2H-molybdenum disulphide in P6₃/mmc, Ru replacing Mo / DD-RSH-CAM / E_ZPL (electron capture, initial charge +1): 1.12 eV / relaxation energy for electron capture in charge state +1: 0.19 eV / average phonon energy for electron capture in charge state +1: 23 meV / lower-bound estimate of the Huang–Rhys parameter S for electron trapping in charge state +1: 8.3 / classical activation energy for non-radiative electron capture by a centre of charge +1: 1.12 eV / vertical emission energy for radiative electron capture by the +1 state: 0.93 eV
ZnInGaO4 in R3m, B on Ga's site / HSE06 / E_ZPL (electron capture, initial charge +1): 1.99 eV / relaxation energy for electron capture in charge state +1: 1.11 eV / average phonon energy for electron capture in charge state +1: 46 meV / lower-bound estimate of the Huang–Rhys parameter S for electron trapping in charge state +1: 24.0 / classical activation energy for non-radiative electron capture by a centre of charge +1: 0.18 eV / vertical emission energy for radiative electron capture by the +1 state: 0.88 eV
zinc-blende boron phosphide, Ti replacing B / HSE06 (remark: this method missed its lab check on levels) / zero-phonon line for hole capture in charge state 0: 1.18 eV / Franck–Condon shift for hole capture at charge 0: 0.22 eV / average phonon energy for hole capture in charge state 0: 41 meV / lower limit on the Huang–Rhys factor for hole capture by a center of charge 0: 5.4 / classical barrier height Eb for nonradiative h⁺ capture at q = 0: 1.02 eV / luminescence band maximum for radiative capture of a hole by the defect with charge 0: 0.96 eV
HfZrO4 in P21, F on O's site, an ordered alloy, on the 2a site with 2 Zr + 1 Hf + 1 O neighbours at a mean 2.21 Å / DD-RSH-CAM (remark: a charge may not be stable; this method missed its lab check on levels) / zero-phonon line for hole capture in charge state 0: 5.93 eV / Franck–Condon shift for hole capture at charge 0: 0.99 eV / average phonon energy for hole capture in charge state 0: 71 meV / lower limit on the Huang–Rhys factor for hole capture by a center of charge 0: 14.0 / classical barrier height Eb for nonradiative h⁺ capture at q = 0: 6.14 eV / luminescence band maximum for radiative capture of a hole by the defect with charge 0: 4.94 eV
zinc-blende GaP in F-43m, interstitial Si / r2SCAN with HSE06 band edges (remark: a lower state may be missing; the guest may have taken a host atom's site) / E_ZPL (electron capture, initial charge +1): 1.36 eV / relaxation energy for electron capture in charge state +1: 1.15 eV
indium phosphide, Co interstitial / HSE06 (remark: a lower state may be missing; this method missed its lab check on levels) / E_ZPL (electron capture, initial charge +2): 1.09 eV
α-aluminum oxide in R-3c, Mg interstitial / DD-RSH-CAM (remark: a lower state may be missing; this method missed its lab check on levels) / zero-phonon line for hole capture in charge state +1: 8.95 eV / Franck–Condon shift for hole capture at charge +1: 2.68 eV / average phonon energy for hole capture in charge state +1: 67 meV / lower limit on the Huang–Rhys factor for hole capture by a center of charge +1: 39.8 / classical barrier height Eb for nonradiative h⁺ capture at q = +1: 3.66 eV / luminescence band maximum for radiative capture of a hole by the defect with charge +1: 6.27 eV
wurtzite BeO in P63mc, Ti on Be's site / HSE06 (remark: this method missed its lab check on levels) / zero-phonon line for hole capture in charge state 0: 5.41 eV / Franck–Condon shift for hole capture at charge 0: 1.16 eV / average phonon energy for hole capture in charge state 0: 105 meV / lower limit on the Huang–Rhys factor for hole capture by a center of charge 0: 11.0 / classical barrier height Eb for nonradiative h⁺ capture at q = 0: 3.89 eV / luminescence band maximum for radiative capture of a hole by the defect with charge 0: 4.25 eV
monoclinic Al₇N₈Sc in Cm, Na replacing Al, chemically ordered alloy, 2a site, 4 N neighbors, mean bond length 1.91 Å / DD-RSH-CAM (remark: a lower state may be missing; a charge may not be stable) / E_ZPL (electron capture, initial charge -1): 3.62 eV / relaxation energy for electron capture in charge state -1: 0.81 eV / average phonon energy for electron capture in charge state -1: 75 meV / lower-bound estimate of the Huang–Rhys parameter S for electron trapping in charge state -1: 10.9 / classical activation energy for non-radiative electron capture by a centre of charge -1: 2.42 eV / vertical emission energy for radiative electron capture by the -1 state: 2.81 eV
zircon (ZrSiO₄), K interstitial / r2SCAN with HSE06 band edges (remark: a lower state may be missing; the carriers may be the host's own) / zero-phonon line for hole capture in charge state 0: 5.15 eV / Franck–Condon shift for hole capture at charge 0: 0.52 eV / average phonon energy for hole capture in charge state 0: 89 meV / lower limit on the Huang–Rhys factor for hole capture by a center of charge 0: 5.9 / classical barrier height Eb for nonradiative h⁺ capture at q = 0: 10.29 eV / PL band width W(300 K) for hole capture by the 0 state: 0.52 eV
2H-molybdenum diselenide in P6₃/mmc, B replacing Se / HSE06 / E_ZPL (electron capture, initial charge 0): 1.19 eV / relaxation energy for electron capture in charge state 0: 0.08 eV / average phonon energy for electron capture in charge state 0: 53 meV / lower-bound estimate of the Huang–Rhys parameter S for electron trapping in charge state 0: 1.6 / classical activation energy for non-radiative electron capture by a centre of charge 0: 3.61 eV / vertical emission energy for radiative electron capture by the 0 state: 1.10 eV
4H-silicon carbide in P6₃mc, Cl interstitial / r2SCAN with HSE06 band edges (remark: a lower state may be missing; a charge may not be stable) / zero-phonon line for hole capture in charge state -1: 2.99 eV / Franck–Condon shift for hole capture at charge -1: 0.43 eV / average phonon energy for hole capture in charge state -1: 81 meV / lower limit on the Huang–Rhys factor for hole capture by a center of charge -1: 5.3 / classical barrier height Eb for nonradiative h⁺ capture at q = -1: 3.83 eV / PL band width W(300 K) for hole capture by the -1 state: 0.46 eV
CuAu-I AlAs₂Ga, Na replacing Al, atomically ordered alloy / DD-RSH-CAM (remark: may be too deep) / E_ZPL (electron capture, initial charge -1): 1.27 eV / relaxation energy for electron capture in charge state -1: 0.24 eV / average phonon energy for electron capture in charge state -1: 25 meV / lower-bound estimate of the Huang–Rhys parameter S for electron trapping in charge state -1: 9.4 / classical activation energy for non-radiative electron capture by a centre of charge -1: 1.13 eV / vertical emission energy for radiative electron capture by the -1 state: 1.03 eV
HfSiO4 in I41/amd, interstitial Al / r2SCAN with HSE06 band edges (remark: a lower state may be missing; the guest may have taken a host atom's site; the carriers may be the host's own; a charge may not be stable) / zero-phonon line for hole capture in charge state -3: 6.12 eV / Franck–Condon shift for hole capture at charge -3: 1.49 eV / average phonon energy for hole capture in charge state -3: 53 meV / lower limit on the Huang–Rhys factor for hole capture by a center of charge -3: 28.3 / classical barrier height Eb for nonradiative h⁺ capture at q = -3: 3.57 eV / PL band width W(300 K) for hole capture by the -3 state: 0.75 eV
tetragonal zirconium dioxide in P4₂/nmc, Li interstitial / r2SCAN with HSE06 band edges + a polaron self-interaction correction (remark: a lower state may be missing) / zero-phonon line for hole capture in charge state 0: 5.45 eV / Franck–Condon shift for hole capture at charge 0: 0.94 eV / average phonon energy for hole capture in charge state 0: 68 meV / lower limit on the Huang–Rhys factor for hole capture by a center of charge 0: 13.8 / classical barrier height Eb for nonradiative h⁺ capture at q = 0: 5.40 eV / PL band width W(300 K) for hole capture by the 0 state: 0.64 eV
2H-MoTe2 in P63/mmc, Zr on Mo's site / DD-RSH-CAM / zero-phonon line for hole capture in charge state -2: 0.62 eV / Franck–Condon shift for hole capture at charge -2: 0.06 eV / luminescence band maximum for radiative capture of a hole by the defect with charge -2: 0.56 eV / PL band width W(300 K) for hole capture by the -2 state: 0.13 eV
beta-silicon nitride, Zn interstitial / r2SCAN with HSE06 band edges (remark: a lower state may be missing) / zero-phonon line for hole capture in charge state 0: 3.05 eV / Franck–Condon shift for hole capture at charge 0: 0.87 eV / average phonon energy for hole capture in charge state 0: 74 meV / classical barrier height Eb for nonradiative h⁺ capture at q = 0: 1.35 eV / PL band width W(300 K) for hole capture by the 0 state: 0.63 eV
alpha-germanium telluride, Ti interstitial / r2SCAN+rVV10 with HSE06 band edges (remark: a lower state may be missing; this method missed its lab check on levels) / zero-phonon line for hole capture in charge state +1: 0.47 eV / Franck–Condon shift for hole capture at charge +1: 0.09 eV / PL band width W(300 K) for hole capture by the +1 state: 0.16 eV
rutile tin dioxide in P4₂/mnm, Ir replacing Sn / HSE06 / zero-phonon line for hole capture in charge state 0: 1.76 eV / Franck–Condon shift for hole capture at charge 0: 0.65 eV / average phonon energy for hole capture in charge state 0: 80 meV / lower limit on the Huang–Rhys factor for hole capture by a center of charge 0: 8.1 / classical barrier height Eb for nonradiative h⁺ capture at q = 0: 0.48 eV / luminescence band maximum for radiative capture of a hole by the defect with charge 0: 1.11 eV
tetragonal germania, Ta replacing Ge / r2SCAN with HSE06 band edges + a polaron self-interaction correction (remark: this method missed its lab check on levels) / zero-phonon line for hole capture in charge state 0: 3.23 eV / Franck–Condon shift for hole capture at charge 0: 0.71 eV / average phonon energy for hole capture in charge state 0: 91 meV / lower limit on the Huang–Rhys factor for hole capture by a center of charge 0: 7.8 / classical barrier height Eb for nonradiative h⁺ capture at q = 0: 2.23 eV / PL band width W(300 K) for hole capture by the 0 state: 0.62 eV
rutile magnesium fluoride, Hf replacing Mg / DD-RSH-CAM / zero-phonon line for hole capture in charge state +1: 9.30 eV / Franck–Condon shift for hole capture at charge +1: 1.79 eV / average phonon energy for hole capture in charge state +1: 64 meV / lower limit on the Huang–Rhys factor for hole capture by a center of charge +1: 27.8 / classical barrier height Eb for nonradiative h⁺ capture at q = +1: 7.87 eV / luminescence band maximum for radiative capture of a hole by the defect with charge +1: 7.51 eV
cristobalite-like germanium diselenide in I-42d, P replacing Se / r2SCAN+rVV10 with HSE06 band edges (remark: this method missed its lab check on levels) / E_ZPL (electron capture, initial charge 0): 1.26 eV / relaxation energy for electron capture in charge state 0: 0.30 eV / average phonon energy for electron capture in charge state 0: 28 meV / lower-bound estimate of the Huang–Rhys parameter S for electron trapping in charge state 0: 10.5 / classical activation energy for non-radiative electron capture by a centre of charge 0: 0.78 eV / emission FWHM at 300 K for electron capture in charge state 0: 0.31 eV
Cu2O in Pn-3m, Pt on Cu's site / r2SCAN with HSE06 band edges (remark: not converged with the cell's size) / E_ZPL (electron capture, initial charge +1): 1.34 eV / relaxation energy for electron capture in charge state +1: 0.05 eV / emission FWHM at 300 K for electron capture in charge state +1: 0.12 eV
C-type scandia, F replacing O / HSE06 (remark: a charge may not be stable; this method missed its lab check on levels) / zero-phonon line for hole capture in charge state 0: 5.38 eV / Franck–Condon shift for hole capture at charge 0: 1.18 eV / average phonon energy for hole capture in charge state 0: 61 meV / lower limit on the Huang–Rhys factor for hole capture by a center of charge 0: 19.2 / classical barrier height Eb for nonradiative h⁺ capture at q = 0: 3.76 eV / luminescence band maximum for radiative capture of a hole by the defect with charge 0: 4.21 eV
monoclinic Al₇InN₈ in Cm, Er replacing In, atomically ordered alloy / r2SCAN with HSE06 band edges + a polaron self-interaction correction / E_ZPL (electron capture, initial charge +1): 4.00 eV / relaxation energy for electron capture in charge state +1: 0.64 eV / average phonon energy for electron capture in charge state +1: 69 meV / lower-bound estimate of the Huang–Rhys parameter S for electron trapping in charge state +1: 9.2 / classical activation energy for non-radiative electron capture by a centre of charge +1: 4.43 eV / emission FWHM at 300 K for electron capture in charge state +1: 0.53 eV
monoclinic Al₇GaN₈ in Cm, Hf replacing Ga, atomically ordered alloy / DD-RSH-CAM (remark: a lower state may be missing; this method missed its lab check on levels) / zero-phonon line for hole capture in charge state 0: 5.42 eV / Franck–Condon shift for hole capture at charge 0: 1.10 eV / average phonon energy for hole capture in charge state 0: 75 meV / lower limit on the Huang–Rhys factor for hole capture by a center of charge 0: 14.7 / classical barrier height Eb for nonradiative h⁺ capture at q = 0: 4.22 eV / luminescence band maximum for radiative capture of a hole by the defect with charge 0: 4.31 eV
ceria (CeO2) in Fm-3m, interstitial Cu / DD-RSH-CAM (remark: a lower state may be missing; this method missed its lab check on levels) / zero-phonon line for hole capture in charge state +1: 2.62 eV / Franck–Condon shift for hole capture at charge +1: 1.38 eV / average phonon energy for hole capture in charge state +1: 45 meV / lower limit on the Huang–Rhys factor for hole capture by a center of charge +1: 30.8 / classical barrier height Eb for nonradiative h⁺ capture at q = +1: 0.28 eV / luminescence band maximum for radiative capture of a hole by the defect with charge +1: 1.24 eV
fluorite calcium fluoride, Na interstitial / DD-RSH-CAM (remark: a lower state may be missing; the carriers may be the host's own; this method missed its lab check on levels) / zero-phonon line for hole capture in charge state 0: 11.99 eV / Franck–Condon shift for hole capture at charge 0: 1.72 eV / average phonon energy for hole capture in charge state 0: 48 meV / lower limit on the Huang–Rhys factor for hole capture by a center of charge 0: 36.1 / classical barrier height Eb for nonradiative h⁺ capture at q = 0: 15.38 eV / luminescence band maximum for radiative capture of a hole by the defect with charge 0: 10.28 eV
zinc-blende GeSi, Sr replacing Ge / DD-RSH-CAM (remark: not converged with the cell's size) / E_ZPL (electron capture, initial charge 0): 0.59 eV / relaxation energy for electron capture in charge state 0: 0.15 eV / average phonon energy for electron capture in charge state 0: 24 meV / lower-bound estimate of the Huang–Rhys parameter S for electron trapping in charge state 0: 6.2 / classical activation energy for non-radiative electron capture by a centre of charge 0: 0.32 eV / vertical emission energy for radiative electron capture by the 0 state: 0.44 eV
wurtzite AlN in P63mc, Au on Al's site / DD-RSH-CAM / zero-phonon line for hole capture in charge state -2: 3.30 eV / Franck–Condon shift for hole capture at charge -2: 0.64 eV / average phonon energy for hole capture in charge state -2: 73 meV / lower limit on the Huang–Rhys factor for hole capture by a center of charge -2: 8.8 / classical barrier height Eb for nonradiative h⁺ capture at q = -2: 2.75 eV / luminescence band maximum for radiative capture of a hole by the defect with charge -2: 2.66 eV
zinc selenide, W interstitial / r2SCAN with HSE06 band edges (remark: a lower state may be missing) / zero-phonon line for hole capture in charge state +1: 1.44 eV / Franck–Condon shift for hole capture at charge +1: 0.30 eV / average phonon energy for hole capture in charge state +1: 22 meV / lower limit on the Huang–Rhys factor for hole capture by a center of charge +1: 13.9 / classical barrier height Eb for nonradiative h⁺ capture at q = +1: 1.09 eV / PL band width W(300 K) for hole capture by the +1 state: 0.30 eV
h-BN in P63/mmc, P on B's site / HSE06 / E_ZPL (electron capture, initial charge +1): 3.92 eV / relaxation energy for electron capture in charge state +1: 1.03 eV / average phonon energy for electron capture in charge state +1: 100 meV / lower-bound estimate of the Huang–Rhys parameter S for electron trapping in charge state +1: 10.3 / classical activation energy for non-radiative electron capture by a centre of charge +1: 2.02 eV / vertical emission energy for radiative electron capture by the +1 state: 2.89 eV